We ran r2SCAN+rVV10 on P42/nmc tetragonal ZrO2, Nd on 6.25% of cation sites, compensating O vacancies on 1.56% of O sites (clamped to the polar phase's (001) plane at -2% biaxial strain, in its own lowest orientation, one quasi-random Zr30Nd2O63 cell) and found that its effective coordination of Nd atoms is 7.8, its average bond length l_av of Nd is 2.386 Å, its effective coordination of Zr atoms is 6.7, its average bond length l_av of Zr is 2.149 Å, its effective coordination of O atoms is 3.4 and its average bond length l_av of O is 2.159 Å.
When CaTiO3 perovskite with 2 Nd on Ca sites and 1 calcium vacancy per 8 f.u. (lowest arrangement found, stress-free, space group Pmm2) is calculated with r2SCAN+rVV10 (remark: not checked against measurements), the Nd-site ECoN is 10.0, the largest Nd displacement magnitude u_max from ideal positions is 0.26 Å, the mean distance between titanium and its coordinating neighbours is 1.939 Å, the shortest Ti–X bond (X = any bonded atom) is 1.832 Å, the Ti-site ECoN is 5.6 and the largest Ti displacement magnitude u_max from ideal positions is 0.18 Å.